| compound | symmetry | system | theory | remark | ¹⁷⁷Hf Fermi contact hyperfine interaction [MHz] | axial part (A∥ − A<sub>iso</sub>)/2 of the ¹⁷⁷Hf hyperfine tensor [MHz] |
|---|---|---|---|---|---|---|
| monoclinic HfO<sub>2</sub> | P2<sub>1</sub>/c, #14 | Li incorporated on the Hf sublattice, charge -2, spin 1/2, about C1 symmetry, nucleus: Hf with 7 O at 2.03 to 2.22 Å, 2.14 Å from the atom with the most spin | DD-PBE0 on HSE06 geometries | this charge is never the stable one; the isotropic part lacks core polarization | -21.0 | -0.88 |